Computed values

We ran r2SCAN+rVV10 on OH adsorbed on monolayer WSe2 (freestanding) (non-dissociative adsorption, θ = 0.66 nm⁻²) and found that its net Bader charge of the adsorbate is -0.35 e, its change in vacuum level on adsorption is 0.06 eV and its magnitude of the net Hirshfeld spin moment on the adsorbate is 0.50 μ_B.
We ran r2SCAN+rVV10 on Sc-doped polar orthorhombic (Pca2_1) HfO2 with Sc on 6.25% of cation sites, compensating vacancies on 1.56% and uncompensated vacancies on 3.12% of the O sites (unstressed, a single quasi-random Hf30Sc2O61 supercell, uniform P reversal in which polar and spacer layers trade places) (remark: not checked against measurements; a structure wasn't relaxed in its final electronic state) and found that its total energy change on polarization reversal with the dopant configuration frozen is 22.0 meV per formula unit.
When the reaction of Ge(OH)3(OGeF(OH)2) with H2O in water to yield GeF(OH)3 and Ge(OH)4 (pure water as a continuum only, non-dissociated solutes at 1 mol/L) is calculated with PBE0-D3(BJ)/SMD//B3LYP-D4 (remark: checked against only a few measurements), the ΔG_rxn at 25 °C is -8.0 kJ/mol.
When the reaction [C4H9O3P]H* + Hf(NMe2)4 → [C4H9O3P]Hf(NMe2)3* + HNMe2 (Hf(NMe2)4 = tetrakis(dimethylamido)hafnium) at a full inhibitor layer of butylphosphonic acid (bound by BuPO3H2 + H* → PC4H10O3* + H2; 5.1 per nm²) on H-terminated Si(100)-(2×1), one H per surface dimer atom (1.18 nm² supercell) is calculated with HSE06-D3(BJ)//r2SCAN+rVV10 (remark: not checked against measurements; from a constrained structure, not a true saddle), the apparent barrier (transition state vs. separated reactants) is 3.89 eV and the activation energy from the adsorbed state is 4.55 eV.
When gaseous ZnH(SiMe3)⁺ (doublet, cation of: hydrido(trimethylsilyl)zinc) is calculated with ωB97X-D3(BJ), the ZPE correction is 3.168 eV.
We ran r2SCAN+rVV10 on polar orthorhombic (Pca21) HfO2 with Sr on 6.25% of the cation sites and compensating vacancies on 3.12% of the O sites ((001) film at 0% biaxial strain, one quasi-random Hf30Sr2O62 cell) (remark: not checked against measurements) and found that its lattice parameter a is 5.258 Å, its unit-cell parameter b is 5.021 Å and its cell parameter c is 5.094 Å.
We ran rev-vdW-DF2 on the elementary step CH2NH2* → CH2* + NH2* on Si-terminated RhSi(011) in the MnP structure (b < a < c setting) (remark: not checked against measurements) and found that its reaction energy E_rxn, non-interacting separate adsorbates is -0.40 eV.
We ran r2SCAN + one-dimensional multiphonon theory with HSE06 coupling on P on O's site in MgO (Fm-3m) (net spin 1 μB at charge +2 and 2 μB at charge +1) (remark: one charge is never the lowest (negative U); a lower electronic state was found; one vibration describes it poorly; such values missed their lab check badly, and real capture can be far faster) and found that its direct multiphonon-emission cross section for valence-band hole capture at 300 K, q = +1 is 4.5e-18 cm².
When a single titanium solute atom on a substitutional site 4.7 Å below the (111) surface of aluminum is calculated with rev-vdW-DF2, the height of the titanium atom over the uppermost atoms of the pristine surface is -4.77 Å, the displacement Δr of Ti from its nominal lattice site is 0.07 Å, the r(Ti–nearest Al) is 2.82 Å, the atoms-in-molecules (AIM) charge of titanium is 0.79 e and the largest atomic displacement in the host lattice is 0.09 Å.
When the reaction Rh(MeCp)(chd)* + O* → Rh(cyclo[CH2CHCHCHCHCH])(MeCp)* + OH* on Rh(211) (chd: 1,3-cyclohexadiene) is calculated with RPBE//rev-vdW-DF2 (remark: this method puts whole depositions too far uphill; a bond is so stretched that an adsorbate may be little more than its pieces), the reaction energy E_rxn, non-interacting separate adsorbates is -2.23 eV.
When the 12 O atoms (those within 4 Å of the defect) at an O vacancy (charge 0; the missing O was bonded to 2 In, 1 Ga and 1 Zn; nearest metals Ga at 1.4 Å, In at 2.0 Å, Zn at 2.5 Å, In at 2.7 Å and Zn at 3.2 Å) in InGaZnO4 in the amorphous phase is calculated with DFT-r2SCAN (remark: not checked against measurements; a learned potential made the glass), the average initial-state O 1s core-level binding energy shift relative to the same atoms in the defect-free structure is -0.07 eV.
When F on O's site next to interstitial N in monoclinic HfO2 (P21/c) (in its lowest form at each charge) is calculated with DFT-HSE06 (remark: the pair may not be bound; not checked against measurements), the (2+/3+) defect level above the top of the valence band is 1.88 eV, the dε(+3/+2)/dP, referenced to the VBM is -20 meV/GPa and the linear pressure coefficient of E_CBM − ε(+3/+2) is 20 meV/GPa.
We ran transition-state theory on ωB97M(2)//PBE0-D3(BJ) on the gas-phase reaction Nb(NMe2)5 + H2 → NbH(NMe2)4 + HNMe2 (remark: not checked against measurements) and found that its decadic logarithm of the rate per molecule (s⁻¹) at T = 200 °C with 100 Pa of the co-reactant is -6.3, its decadic logarithm of the rate per molecule (s⁻¹) at T = 300 °C with 100 Pa of the co-reactant is -4.5 and its decadic logarithm of the rate per molecule (s⁻¹) at T = 400 °C with 100 Pa of the co-reactant is -3.3.
When the aqueous oxidation of the Si-H bond of SiH(SiH3)2-H (a cluster model of silicon) by HO2⁻ (1 further explicit water, etchant at 1 mol/L, multistep oxidation) is calculated with ωB97M-V/SMD//B3LYP-D4 (remark: this method missed its lab check; in ωB97M-V/SMD it lies below a neighboring minimum, so is no barrier from that side; with so few waters the separated reactants lie too high, so the etchant seems too reactive), the ΔG_TS1 relative to the sum of the isolated reactants (Si–O bond making, T = 25 °C) is 23.0 kJ/mol.
When oxygen-site silicon in sapphire (Al2O3) is calculated with DD-RSH-CAM, the distance between Si and its nearest neighbor O in the +6 charge state is 1.75 Å, the magnitude of the Si displacement from its lattice site for defect charge +6 is 1.96 Å, the distance between Si and its nearest neighbor O in the +4 charge state is 1.61 Å, the magnitude of the Si displacement from its lattice site for defect charge +4 is 1.22 Å, the distance between Si and its nearest neighbor O in the +3 charge state is 1.67 Å and the magnitude of the Si displacement from its lattice site for defect charge +3 is 1.15 Å.
When Sn at the Σ5 (210)[001] symmetric tilt grain boundary in fcc Ir (one solute atom per 0.83 nm²) is calculated with DFT-r2SCAN (remark: not checked against measurements; the fracture surfaces are metastable), the E_seg^FS (substitutional site in bulk Ir → most stable site on either fracture surface, negative = bound) is -3.18 eV.
We ran DFT-HSE06 on K atom adsorbed on the surface of a freestanding 1T-SnS2 monolayer (remark: such sites, shapes and spins missed their lab check) and found that its total magnetic moment (spin only) in charge state +1 is 0.0 μ_B, its shortest K–S interatomic distance at charge +1 is 3.25 Å, its perpendicular height of the K atom above the sheet's outermost atomic plane for q = +1 is 2.48 Å, its net atomic charge of K from Bader analysis, charge state +1 is 0.92 e, its total magnetic moment (spin only) in charge state -1 is 0.0 μ_B and its shortest K–S interatomic distance at charge -1 is 3.09 Å.
We ran r2SCAN + a Boltzmann size-effect model on Pt8Ti (I4/mmm) (monocrystalline with (100) top facet, current flow along [001], zero surface specularity) (remark: not checked against measurements; its bulk resistivity comes from a calculation that missed its lab check) and found that its ρ_film (5 nm, 295 K) is 19.8 uOhm cm, its ρ_film (10 nm, 295 K) is 15.6 uOhm cm and its ρ_film (20 nm, 295 K) is 13.4 uOhm cm.
We ran ωB97M-V//ωB97X-D3(BJ) on the neutral loss of WHCl4 from rearranged gaseous WH2Cl4⁺ yielding H⁺ (remark: not checked against measurements) and found that its 0 K dissociation energy is 7.73 eV.
When the band of the umbrella of SiH3 bonded to Ge (one mode per cell) at the reacting site after the step SiH4(g) → SiH3* + H* (at two bonded surface atoms (bare Ge and bare Ge)) on otherwise H-saturated Ge(110) surface (cell area 1.4 nm²) is calculated with rev-vdW-DF2 (remark: the product may have lower forms), the harmonic vibrational wavenumber ν̃ is 823 cm-1.
We ran r2SCAN+rVV10 on an M-phase (P21/c) ZrO2 (111) film with 6 layers of metal ions and vacuum on both sides (clean slab) (remark: not checked against measurements) and found that its average Bader charge per cation in cation layer 1 from each surface, both sides averaged is 2.63 e, its average Bader charge per cation in cation layer 2 from each surface, both sides averaged is 2.67 e and its average Bader charge per cation in cation layer 3 from each surface, both sides averaged is 2.67 e.
We ran r2SCAN+rVV10//rev-vdW-DF2 on the cyclic fragment cyclo[C(CH2CH3)CH2CH2CH2CH] on Ni-terminated δ-Ni2Si(100), indexed with b < a < c (remark: the same calculation in rev-vdW-DF2 missed its lab check on binding energies) and found that its harmonic ΔG_ads at 200 °C, 10 Pa is -0.50 eV, its harmonic ΔG_ads at 300 °C, 10 Pa is -0.21 eV and its harmonic ΔG_ads at 400 °C, 10 Pa is 0.08 eV.
We ran r2SCAN ΔSCF on r2SCAN+rVV10 geometries on a C atom (in C4HF5, which has no bond to the surface; bonded to 2 C and F) of reacted hexafluorobutadiene (split into C4HF5 (with H from the slab, with no bond to the surface) and HF (with H from the slab, with no bond to the surface)) on (111)-oriented TiN with O on every N site of the next growth layer and H attached to one of every three such O atoms (adsorbed at an areal density of 1.08/nm²) (remark: not checked against measurements; an idealized termination; other products may be lower; a charge-transfer final state, so the main line may lie higher) and found that its core-level C 1s binding-energy shift (relative to C bonded to 2 C and F in gaseous C4F6, after adding the adsorbate-free surface's work function) is -3.32 eV and its final-state (screening) part of the C 1s shift (relative to C bonded to 2 C and F in gaseous C4F6, after adding the adsorbate-free surface's work function) is -1.40 eV.
We ran DFT-r2SCAN on an In atom (bonded to 6 O at 2.11 to 2.47 Å) in a-InZnO (In:Zn = 1:1) (pristine, quenched model 3) (remark: such values missed their lab check, which had only other elements; a learned potential made the glass) and found that its ¹¹⁵In quadrupolar coupling constant C_Q is 103 MHz and its asymmetry ηQ of the quadrupole coupling tensor is 0.47.
When gaseous HfCp2F (name: bis(cyclopentadienyl)fluorohafnium) is calculated with ωB97X-D3(BJ), the ZPE correction is 4.669 eV.
When the reaction HfCp2Cl2 → HfC10H8Cl* + H* + H* + Cl* (in which further bonds part too; HfCp2Cl2 = dichlorobis(cyclopentadienyl)hafnium) on bare W(110) (1.13 nm² cell) is calculated with RPBE//r2SCAN+rVV10 (remark: r2SCAN+rVV10 missed its lab check on barriers; other bonds change too; the adsorbed molecule has a nearly broken bond; the saddle covers only part of the step; the saddle may be that of another motion), the activation energy from the adsorbed state is 0.04 eV.
When C-N bond scission in adsorbed CN to give C* + N* on Ni/Si-terminated NiSi(111) is calculated with harmonic transition-state theory on RPBE//rev-vdW-DF2 (remark: the surface itself rearranges), the log10 of the reverse rate coefficient in s⁻¹ per surface site at 300 °C, for unit coverages of the reacting species is -0.2.
We ran rev-vdW-DF2 on the reaction N(CH3)2* + HCOOH* → HN(CH3)2* + HCOO* on Mo(111) and found that its O-H bond length in the transition state (breaking bond) is 1.08 Å, its d(N–H) at the transition state for the incipient bond is 1.60 Å, its transition-state imaginary-mode wavenumber with immobile slab atoms, sign dropped is 278 cm-1, its net QTAIM charge on the adsorbate in the transition state is -1.35 e and its E_ZPE(TS) − E_ZPE(IS) is -0.03 eV.
We ran ωB97M-V//ωB97X-D3(BJ) on the loss of F⁻ from NiF3 on gas-phase electron attachment to leave neutral NiF2 (remark: not checked against measurements) and found that its Eth (thermochemical, 0 K) is -1.54 eV.
We ran DFT-HSE06 on germanium-site carbon in zinc-blende Ge0.5Si0.5 (μi = μi(pure element) for every species) (remark: not checked against measurements) and found that its E_form (EF at midgap) is 1.83 eV, its energetically most favorable charge state, Fermi level halfway between VBM and CBM is 0.00 e and its defect formation energy at the valence band maximum (q = 0) is 1.83 eV.
We ran ωB97M-V//ωB97X-D3(BJ) on gaseous MnCp(OH) (name: (cyclopentadienyl)(hydroxo)manganese) (remark: not checked against measurements) and found that its AIE is 7.77 eV, its EA_v is 0.16 eV, its adiabatic electron affinity (AEA) is 0.39 eV and its vertical detachment energy (VDE) of the anion is 0.70 eV.
We ran r2SCAN-D4/SMD//B3LYP-D4 on the aqueous cleavage of the Hf-O bond of Hf(OH)3-OHf(OH)3 (a cluster model of HfO2) by oxalic acid (plus 3 explicit H2O, etchant conc. 1 M, route beginning with attachment of the incoming group to the metal) (remark: this method missed its lab check; includes the metal's uptake of water; the metal may hold too few waters; forms with a further bridge, which can be much lower, were left out) and found that its Gibbs free energy of association of the separated reactants into the reactant complex at 25 °C is -106.8 kJ/mol, its ΔG_TS1 relative to the sum of the isolated reactants (Hf–O bond making, T = 25 °C) is -93.0 kJ/mol, its Gibbs free energy at 25 °C of intermediate Int1 (after the metal binds a new ligand other than water, before bond cleavage) referenced to the infinitely separated reactants is -123.3 kJ/mol, its G_rel(TS2) at 25 °C (Hf–O bond making, isolated reactants = 0) is -89.7 kJ/mol, its Gibbs free energy change at 25 °C from the separated reactants to the second intermediate, with the bond intact and a new non-water ligand on the metal center is -151.9 kJ/mol and its relative free energy of the product complex (PC) at 25 °C, with the sum of the isolated reactants set to zero is -128.4 kJ/mol.